First-principles data

| Compound | Symmetry | System | Theory | Remark | Ionization potential [eV] | experimental value |
|---|---|---|---|---|---|---|
| Na5VO5 (010) surface | Pbcm | outermost layer O, subsurface O and 3 Na, from the bulk band edges | HSE06 | - | 5.27 | - |
| K3P | P63/mmc | (10-10) surface, ending in half a plane of K over K2P, from the bulk band edges | r²SCAN+rVV10 | - | 2.09 | - |
| Tl2AlF5 | Cmcm | (010) surface, ending in half a plane of Tl over F, from the bulk band edges | HSE06 | - | 6.83 | - |
| BiMg2VO6 (301) surface | Pnma | outermost layer half a plane of O, subsurface half a plane of O and Mg, from the bulk band edges | HSE06 | - | 7.25 | - |
| BaCuScS3 (130) surface | Cmcm | outermost layer Cu, subsurface Ba, from the bulk band edges | r2SCAN | - | 3.90 | - |
| Sr3Fe2O5 (011) surface | Immm | outermost layer half a plane of Sr, subsurface O, Sr and O, from the bulk band edges | r²SCAN+U | - | 3.00 | - |
| LiTbO2 | Pnma | (100) surface, ending in O over Li, from the bulk band edges | HSE06 | 4f levels left out | 7.02 | - |
| MgH2Se2O8 (001) surface | P2_1/c | outermost layer O, subsurface H, O (out of SeO), Se (out of SeO), O and O, from the bulk band edges | r2SCAN | - | 8.64 | - |
| SrCrF6 (11-1) surface | C2/m | outermost layer 2 F, subsurface SrCrF2, from the bulk band edges | r²SCAN+U | - | 8.40 | - |
| Ca3Ir(CN)3 | P63/m | (0001) surface, ending in Ca3Ir(CN)3 over Ca3Ir(CN)3, from the bulk band edges | HSE06 | - | 3.48 | - |
| InF2 | C2/c | (11-1) surface, ending in F over half a plane of In and F, from the bulk band edges | r2SCAN | - | 5.57 | - |
| BaSr5Te6 | C2/m | (111) surface, ending in Sr2Te2 over BaSrTe2, from the bulk band edges | r²SCAN+rVV10 | - | 4.71 | - |
| KAsOF4 | P21/c | (100) surface, ending in K over F, from the bulk band edges | r2SCAN | - | 7.80 | - |
| GeSb4S7 (001) surface | P2_1/m | outermost layer S, subsurface Sb, from the bulk band edges | r²SCAN+rVV10 | - | 5.58 | - |
| alpha-Ca2SiO3(OH)2 (001) surface | - | outermost layer Ca, subsurface O, from the bulk band edges | HSE06 | - | 6.85 | - |
| T′-phase Nd2CuO4 (001) surface | - | outermost layer half a plane of CuO2, subsurface Nd, from the bulk band edges | HSE06 | 4f levels left out | 6.93 | - |
| AgMg2InS4 | I-42m | (110) surface, ending in Mg2S2 over AgInS2, from the bulk band edges | r2SCAN | - | 6.28 | - |
| ordered Ge0.25Si0.75 (101) surface | P-4m2 | outermost layer half a plane of Si, subsurface GeSi, from the bulk band edges | r2SCAN | - | 5.24 | - |
| AgZnNiF6 (011) surface | C2/c | outermost layer F, subsurface 2 F, from the bulk band edges | r²SCAN+U | - | 7.73 | - |
| pyrite-type SnO2 | Pa-3 | (100) surface, ending in O over Sn, from the bulk band edges | r2SCAN | - | 8.29 | SnO2 (P42/mnm): ionisation energy = 8.6 eV |
| AgAsSeO6 | P312 | (10-10) surface, ending in Se over 2 O, from the bulk band edges | r2SCAN | - | 6.42 | - |
| YSc3(BO3)4 (11-2) surface | P-1 | outermost layer 4 O, subsurface YSc3B4O4, from the bulk band edges | HSE06 | - | 8.17 | - |
| BaSrLaBiO6 (001) surface | P-1 | outermost layer O, subsurface O and LaBi, from the bulk band edges | r2SCAN | - | 5.20 | - |
| ordered Hg0.25Cd0.75Te (102) surface | I-42m | outermost layer HgCd3Te4, subsurface HgCd3Te4, from the bulk band edges | HSE06 | - | 5.61 | - |
| TaS4 (10-1) surface | C2/c | outermost layer S, subsurface 2 S and S, from the bulk band edges | r²SCAN+rVV10 | - | 4.58 | - |
| chalcopyrite MgSiAs2 (101) surface | - | outermost layer half a plane of As, subsurface Mg, from the bulk band edges | HSE06 | - | 5.00 | - |
| Cs2B12H12 (111) surface | Fm-3 | outermost layer 3 H, subsurface Cs, from the bulk band edges | HSE06 | - | 7.28 | - |
| Rb4CaBr6 (11-20) surface | R-3c | outermost layer 2 Rb, subsurface 2 Br, from the bulk band edges | r²SCAN+rVV10 | - | 6.09 | - |
| ordered MgSn0.5Ge0.5N2 (110) surface | Pmn2_1 | outermost layer SnN, subsurface Mg, from the bulk band edges | r2SCAN | - | 4.96 | - |
| Hf2Pd2InSb (001) surface | I-42d | outermost layer 2 Pd, subsurface Hf2InSb, from the bulk band edges | HSE06 | - | 4.25 | - |
| Sr5As2OS | P4/mmm | (110) surface, ending in half a plane of Sr over Sr3As2OS, from the bulk band edges | HSE06 | - | 2.52 | - |
| willemite-type Zn2GeO4 (11-20) surface | - | outermost layer O, subsurface 2 O, from the bulk band edges | r2SCAN | - | 8.13 | - |